HfZrO4 (space group P21), Si(i), chemically ordered alloy / r2SCAN with HSE06 band edges (remark: a lower state may be missing; the host's gap may be too narrow) / transition level above valence band (+2/0) 4.21 eV / transition level below conduction band (+2/0) 1.50 eV / transition level above valence band (0/-2) 4.80 eV / transition level below conduction band (0/-2) 0.91 eV